First-principles data

[DFT-PBEsol] VCsSSe2 (P-1, no. 2): lowest optical phonon frequency at Γ (imaginary shown as negative) = 42.51 cm⁻¹
[rVV10] In8Te2Se3S3 (Cm, no. 8): lowest optical phonon frequency at Γ (imaginary shown as negative) = 28.71 cm⁻¹
[PET-OMat-S (machine-learned potential)] HfTa4C5 (I4/m): lowest optical phonon frequency at Γ (imaginary shown as negative) = 103.3 cm⁻¹
[PET-MAD-S 1.6 (machine-learned potential)] CuScBaSe3 (P21/m, no. 11): lowest optical phonon frequency at Γ (imaginary shown as negative) = 47.67 cm⁻¹
[PET-OMAD-S (machine-learned potential)] Pd3AuSn2Sb6 (R-3): lowest optical phonon frequency at Γ (imaginary shown as negative) = 48.13 cm⁻¹
[MACE-MPA-0 (machine-learned potential)] Cu4Ag3 (R-3m, no. 166): lowest optical phonon frequency at Γ (imaginary shown as negative) = 35.98 cm⁻¹
[DFT-PBEsol] SnCrO4 (I-4m2, no. 119): lowest optical phonon frequency at Γ (imaginary shown as negative) = 50.53 cm⁻¹
[MACE-MPA-0 (machine-learned potential)] GaLa2Te (R-3m, no. 166): lowest optical phonon frequency at Γ (imaginary shown as negative) = 75.39 cm⁻¹